Compound  System  Theory  Remark  Standard Gibbs free energy change at 25 °C [kJ mol⁻¹]
aqueous conversion of [Ta(HPO4)(OH)3(H2O)2] (octahedral, singlet, ligand bound by 1 phosphoryl O, protonated at phosphoryl O) to [Ta(H2PO4)(OH)4(H2O)] (octahedral, singlet, ligand bound by 1 phosphoryl O, protonated at phosphoryl O ×2)  balanced by liquid water; ligand, in any protonation state: phosphate  ωB97M-V/SMD//B3LYP-D4 with 12 explicit outer waters and a learned potential's vibrations  not checked against measurements; unsure by about 10 kJ/mol  16.0
aqueous conversion of [TiO(OH)4]²⁻ (distorted square pyramidal, singlet) to [Ti(OH)6]²⁻ (octahedral, singlet)  balanced by liquid water  r2SCAN-D4/SMD//B3LYP-D4 with no outer waters  not checked against measurements  15.3
aqueous conversion of [Si(C3H2O4)(C3H3O4)(OH)(H2O)2] (octahedral, singlet, ligand bound by 3 carboxyl O, protonated at carboxyl O) to [Si(C3H3O4)2(OH)2] (tetrahedral, singlet, ligand bound by 2 carboxyl O, protonated at carboxyl O ×2)  balanced by liquid water; ligand, in any protonation state: malonate  LC-ωPBE-D3(BJ)/SMD//B3LYP-D4 with no outer waters  not checked against measurements  -14.8
aqueous conversion of [Ga(C6H4NO2)(H2O)4]²⁺ (octahedral, singlet, ligand bound by 1 carboxyl O and 1 ring N) to [Ga(C6H5NO2)(OH)(H2O)4]²⁺ (octahedral, singlet, ligand bound by 1 carboxyl O, protonated at ring N)  balanced by liquid water; ligand, in any protonation state: picolinate  LC-ωPBE-D3(BJ)/SMD//B3LYP-D4 with no outer waters  not checked against measurements  29.0
aqueous conversion of [TeCl5]⁻ (distorted square pyramidal, singlet) to [TeCl5(H2O)]⁻ (octahedral, singlet)  balanced by liquid water  ωB97M-V/SMD//B3LYP-D4 with no outer waters  not checked against measurements  14.0
the aqueous conversion of [Ba(C2H4O7P2)(H2O)6]²⁻ (distorted capped square antiprismatic, singlet, ligand bound by 3 phosphoryl O, protonated at alcohol O) to [Ba(C2H5O7P2)(OH)(H2O)6]²⁻ (tricapped trigonal prismatic, singlet, ligand bound by 2 phosphoryl O, protonated at alcohol O and phosphoryl O)  balanced by liquid water; ligand, in any protonation state: 1-hydroxyethane-1,1-diphosphonate  ωB97M-V/SMD//B3LYP-D4 with no outer waters  not checked against measurements  31.8
aqueous conversion of [Ag(NH2OH)2(H2O)]⁺ (T-shaped, singlet, ligand bound by 2 amine N, protonated at O on N ×2) to [Ag(NH2OH)2]⁺ (linear, singlet, ligand bound by 2 amine N, protonated at O on N ×2)  balanced by liquid water; ligand, in any protonation state: hydroxylamine  ωB97M-V/SMD//B3LYP-D4 with no outer waters  not checked against measurements  -1.8
aqueous conversion of [Cu(H2PO2)(H2O)5]⁺ (octahedral, doublet, ligand bound by 1 O) to [Cu(H2PO2)(H2O)4]⁺ (square pyramidal, doublet, ligand bound by 1 O)  balanced by liquid water; ligand, in any protonation state: hypophosphite  r2SCAN-D4/SMD//B3LYP-D4 with no outer waters  not checked against measurements  2.9
aqueous conversion of [Sc(C3H2O4)(H2O)4]⁺ (octahedral, singlet, ligand bound by 2 carboxyl O) to [Sc(C3H2O4)(H2O)5]⁺ (capped trigonal prismatic, singlet, ligand bound by 2 carboxyl O)  balanced by liquid water; ligand, in any protonation state: malonate  r2SCAN-D4/SMD//B3LYP-D4 with no outer waters  not checked against measurements  3.8
aqueous conversion of [FeF3(H2O)2]⁻ (trigonal bipyramidal, quintet) to [FeF3(H2O)]⁻ (tetrahedral, quintet)  balanced by liquid water  r2SCAN-D4/SMD//B3LYP-D4 with no outer waters  not checked against measurements  -12.2
aqueous conversion of [Fe(CN)(H2O)5]²⁺ (octahedral, sextet, ligand bound by 1 C) to [Fe(HCN)(OH)(H2O)4]²⁺ (octahedral, sextet, ligand bound by 1 N, protonated at C)  balanced by liquid water; ligand, in any protonation state: cyanide  LC-ωPBE-D3(BJ)/SMD//B3LYP-D4 with no outer waters  not checked against measurements  -19.0
aqueous conversion of [VO2Cl2]⁻ (tetrahedral, singlet) to [VO2Cl2(H2O)]⁻ (trigonal bipyramidal, singlet)  balanced by liquid water  PBE0-D3(BJ)/SMD//B3LYP-D4 with no outer waters  not checked against measurements  31.0
the aqueous conversion of [WO2F(OH)2(H2O)]⁻ (distorted octahedral, singlet) to [WO3F]⁻ (tetrahedral, singlet)  balanced by liquid water  r2SCAN-D4/SMD//B3LYP-D4 with no outer waters  not checked against measurements  7.2
the aqueous conversion of [Ca(C2H3O2)(H2O)6]⁺ (dodecahedral, singlet, ligand bound by 2 carboxyl O) to [Ca(C2H3O2)(H2O)7]⁺ (square antiprismatic, singlet, ligand bound by 1 carboxyl O)  balanced by liquid water; ligand, in any protonation state: acetate  LC-ωPBE-D3(BJ)/SMD//B3LYP-D4 with no outer waters  not checked against measurements  9.9
aqueous conversion of [CeF5(H2O)2]⁻ (pentagonal bipyramidal, singlet) to [CeF5]⁻ (trigonal bipyramidal, singlet)  balanced by liquid water  PBE0-D3(BJ)/SMD//B3LYP-D4 with no outer waters  not checked against measurements  -12.6
aqueous conversion of [Co(OH)3(H2O)3] (octahedral, singlet) to [Co(OH)3(H2O)2] (trigonal bipyramidal, quintet)  balanced by liquid water  LC-ωPBE-D3(BJ)/SMD//B3LYP-D4 with no outer waters  not checked against measurements  -13.7
aqueous conversion of [WO2(C3H3O4)2(H2O)] (distorted octahedral, singlet, ligand bound by 3 carboxyl O, protonated at carboxyl O ×2) to [WO2(C3H3O4)2] (octahedral, singlet, ligand bound by 4 carboxyl O, protonated at carboxyl O ×2)  balanced by liquid water; ligand, in any protonation state: malonate  PBE0-D3(BJ)/SMD//B3LYP-D4 with no outer waters  not checked against measurements  -13.2
the aqueous conversion of [Ru(OH)4(H2O)2]⁻ (octahedral, doublet) to [Ru(OH)4]⁻ (square planar, quartet)  balanced by liquid water  r2SCAN-D4/SMD//B3LYP-D4 with no outer waters  not checked against measurements  -45.1
aqueous conversion of [Ce(NH3)(OH)(H2O)7]³⁺ (capped square antiprismatic, singlet) to [Ce(NH3)(OH)(H2O)5]³⁺ (capped trigonal prismatic, singlet)  balanced by liquid water  ωB97M-V/SMD//B3LYP-D4 with no outer waters  not checked against measurements  -0.2
aqueous conversion of [NbO(O2)(OH)2(H2O)2]⁻ (distorted pentagonal bipyramidal, singlet, ligand bound by 2 O) to [NbO(O2)(OH)2]⁻ (trigonal bipyramidal, singlet, ligand bound by 2 O)  balanced by liquid water; ligand, in any protonation state: peroxide  PBE0-D3(BJ)/SMD//B3LYP-D4 with no outer waters  not checked against measurements  -26.6
aqueous conversion of [MoO2(C2HO4)2(H2O)2] (distorted octahedral, singlet, ligand bound by 2 carboxyl O, protonated at carboxyl O ×2) to [MoO2(C2HO4)2] (octahedral, singlet, ligand bound by 4 carboxyl O, protonated at carboxyl O ×2)  balanced by liquid water; ligand, in any protonation state: oxalate  PBE0-D3(BJ)/SMD//B3LYP-D4 with no outer waters  not checked against measurements  -29.0
the aqueous conversion of [Fe(CN)4(H2O)2]²⁻ (octahedral, singlet, ligand bound by 4 C) to [Fe(CN)4]²⁻ (tetrahedral, quintet, ligand bound by 4 C)  balanced by liquid water; ligand, in any protonation state: cyanide  PBE0-D3(BJ)/SMD//B3LYP-D4 with no outer waters  not checked against measurements; a species may have a lower form  -34.6
aqueous conversion of [Zn(C4H5NO4)(H2O)3] (octahedral, singlet, ligand bound by 1 amine N and 2 carboxyl O) to [Zn(C4H5NO4)(H2O)2] (trigonal bipyramidal, singlet, ligand bound by 1 amine N and 2 carboxyl O)  balanced by liquid water; ligand, in any protonation state: iminodiacetate  LC-ωPBE-D3(BJ)/SMD//B3LYP-D4 with no outer waters  not checked against measurements  -7.5
the aqueous conversion of [Ni(C2H3O3)(H2O)4]⁺ (octahedral, triplet, ligand bound by 1 alcohol OH and 1 carboxyl O, protonated at coordinated alcohol O) to [Ni(C2H3O3)(H2O)5]⁺ (octahedral, triplet, ligand bound by 1 carboxyl O, protonated at alcohol O)  balanced by liquid water; ligand, in any protonation state: glycolate  ωB97M-V/SMD//B3LYP-D4 with no outer waters  not checked against measurements  2.5